Computed values

* SiO₂/Si(001) (model 2), Si atom (bonded to 3 O at 1.60 to 1.77 Å and 1 Si at 2.35 Å; 2.5 Å from the defect's centre; 0.6 Å into the amorphous SiO2 from the interface) at a Si dangling bond (backed by three O) (charge +1; 1.5 Å into the amorphous SiO2 from the interface) in a stack: r2SCAN ΔSCF on HSE06 geometries (remark: atoms' shifts narrowly missed their lab check; one small model of the interface; the frozen core made Si's shifts 12% too large in test molecules) Si 2p binding energy shift with respect to the same atom without the defect 1.25 eV